Computed values

When a pair made of hafnium replacing aluminum and zinc replacing aluminum in w-aluminum nitride (charge +1, spin 1/2, about Cs symmetry, nucleus: Al with 4 N at 1.87 to 1.90 Å, 1.9 Å from the atom with the most spin, mean of 2 alike) is calculated with HSE06 hybrid DFT, the e²qQ/h of ²⁷Al is 4.94 MHz, the electric field gradient asymmetry parameter is 0.44, the spin density integrated over the atom's Voronoi cell is -0.003 electrons, the net s-electron spin within the atom's projector augmented-wave sphere is -0.003 electrons, the site-projected net spin of p character (PAW sphere) is -0.004 electrons and the d-orbital spin population in the atom's PAW sphere is 0.003 electrons.
We ran RPBE//rev-vdW-DF2 on the reaction Ti(CH3CH(CH3)O)4* → Ti(CH3CH(CH3)O)3* + CH3CH(CH3)O* on Si-terminated C54-TiSi2(111) precovered with 8.8 Si per nm² (surface cell area 1.82 nm²) (remark: the search may have missed a lower arrangement of the layer; the path may rise further; only an estimate, as no saddle converged) and found that its apparent activation energy relative to the gas-phase reactant is 0.42 eV.
We ran r2SCAN meta-GGA on a Ga atom (bonded to 4 O; 3.33 Å from the defect) at an O vacancy holding two H (charge +2; as one H on metal and a hydroxyl; the missing O was bonded to 2 In and 1 Ga; nearest metals Ga at 1.9 Å, In at 2.3 Å, In at 2.4 Å, In at 3.4 Å and Ga at 3.5 Å) in amorphous In-Ga mixed oxide with a molar In-to-Ga ratio of 1:2 (remark: not checked against measurements; a learned potential made the glass; includes a lasting rearrangement of the glass; without the cell's charged background, about 0.2 eV higher per unit of positive charge; with the core hole its sign may differ) and found that its initial-state gallium 1s core-electron binding energy minus its mean value in the film without defects is 0.06 eV and its initial-state Ga 1s core-level shift (CLS) from the same atom's binding energy in the pristine structure is 0.07 eV.
When the reaction Al(CH3CH(CH2)CH3)2(CH3O)* → Al(CH3CH(CH2)CH3)2* + CH3O* on Al-terminated D023-ZrAl3(110) is calculated with optB88-vdW//rev-vdW-DF2 (remark: the same calculation in rev-vdW-DF2 missed its lab check), the reaction barrier measured from the adsorbed reactant is 0.74 eV and the apparent activation energy relative to the gas-phase reactant is -1.52 eV.
We ran RPBE//rev-vdW-DF2 on MoO2F2(ads) → MoO2F(ads) + F(ads) on Mo(110) at an O precoverage of 10.7 nm⁻² (surface cell area 1.12 nm²) (remark: the layer rearranges into a higher form than its reference, and a lower one may exist; the layer has a lower arrangement that the search missed) and found that its reaction barrier measured from the adsorbed reactant is 0.35 eV.
We ran HSE06 hybrid DFT on a Hf atom (bonded to 8 O at 2.03 to 2.80 Å; bonded to the added O; 2.1 Å into the amorphous HfO2 from the interface) at interstitial O (charge -2; 2.8 Å into the amorphous HfO2 from the interface) in a stack of amorphous HfO2 on amorphous SiO2 (remark: one small model of the interface; includes a wider rearrangement of the stack; atoms move off their sites) and found that its IAO partial charge on Hf in the ground state is 1.53 e.
We ran HSE06 on r2SCAN+rVV10 geometries on anatase-structured TiO2–SiO2 ordered as a (001) superlattice (C2/c phase, 2/1 cation-layer periodicity, no external stress) (remark: not checked against measurements) and found that its theoretical band-gap energy is 3.70 eV.
We ran HSE06 hybrid DFT on a boron-on-nitrogen antisite in h-boron nitride (P63/mmc) (at the measured lattice, charge -1, spin 1/2, about C3v symmetry, nucleus: B with 3 N at 1.46 Å, 2.93 Å from the atom with the most spin, mean of 3 alike) and found that its C_Q(¹¹B) is 3.72 MHz, its electric field gradient asymmetry parameter is 0.14, its spin density integrated over the atom's Voronoi cell is 0.015 electrons and its site-projected net spin of p character (PAW sphere) is 0.009 electrons.
We ran PBEsol on HSE06 geometries on a pair made of yttrium replacing zirconium and an oxygen vacancy in zircon-type ZrSiO4 (charge 0, spin 1/2, about Cs symmetry, nucleus: Zr with 7 O at 2.08 to 2.25 Å, 3.14 Å from the atom with the most spin) (remark: this charge is never the stable one) and found that its quadrupole interaction constant eQV_zz/h for zirconium-91 is -44.5 MHz and its spin density integrated over the atom's Voronoi cell is 0.057 electrons.
When the etch step (*Ge)(*Si)(*SiH)GeF + HF(g) + H2O(g) → (*Si)(*SiH)GeF2 + *GeH + H2O(g) (HF breaking the Ge-Ge back bond, with H2O as the proton's relay) on Si0.5Ge0.5(100)-(2×1), with one H on each dimer atom (at the Ge that starts bonded to F at 1.77, Si at 2.40, Si at 2.47 and Ge at 2.44 Å, whose 2.44 Å bond breaks, 1.22 nm² cell) is calculated with transition-state theory on r2SCAN+rVV10 (remark: this method missed its lab check on barriers; one random arrangement of the alloy), the log₁₀ of the surface reaction rate constant k (s⁻¹) from the adsorbed state at 25 °C is -14.0, the log₁₀ of the surface reaction rate constant k (s⁻¹) from the adsorbed state at 250 °C is -3.1 and the log₁₀ of the surface reaction rate constant k (s⁻¹) from the adsorbed state at 600 °C is 2.7.
When the reaction OH* + phenol → OPh* + H2O (surface group's replacement) on hydroxylated rutile SnO2(110) (4.7 terminal OH nm⁻², 4.7 bridging OH nm⁻²) (1.29 nm² surface cell) is calculated with transition-state theory on rev-vdW-DF2//r2SCAN+rVV10 (remark: not checked against measurements; sensitive to the slab's thickness), the log10 k (s⁻¹) for barrier crossing from the adsorbed state, 100 °C is -1.4, the log10 k (s⁻¹) for barrier crossing from the adsorbed state, 200 °C is 1.6, the log10 k (s⁻¹) for barrier crossing from the adsorbed state, 300 °C is 3.6 and the log10 k (s⁻¹) for barrier crossing from the adsorbed state, 400 °C is 5.0.
We ran DD-PBE0 on HSE06 geometries on a pair made of gallium replacing silicon and magnesium replacing silicon in 4H-silicon carbide (4H crystal, complex on hexagonal (h) and cubic (k) silicon sites, Q = 0, electron spin 3/2, roughly Cs geometry) (remark: such values missed their lab check; not corrected for spin contamination; values under 150 MHz may be the supercell's) and found that its ZFS parameter D (spin-spin only) is -269 MHz and its magnitude of the zero-field splitting parameter E (spin-spin contribution only) is 11 MHz.